First-principles data

## rhombohedral AlBAsSb (No. 160)
OFR2 results
volume: 21.1 Å³ per atom